Simulation summary

Within GGA-PBE, F1 Nb2 S2 in C2/m (treated as non-magnetic) is found to have an incompressibility of 89 GPa.

Within GGA-PBE, Li7 Rh1 in Pmna (compare: mixture) is found to have a V_atom (PBE) of 16.00 Å³ per atom and an energy of formation calculated with the PBE functional of -0.037 eV per atom.